Crystal	Space group	Case	Theory	Average outward breathing displacement of the defect's nearest neighbours [Å]	Displacement d$_{max}$ of the most displaced host atom [Å]
MoWTaN$_{3}$	R3, No. 146	neutral Mo vacancy defect, 24-atom simulation cell	r2SCAN meta-GGA	0.065	0.086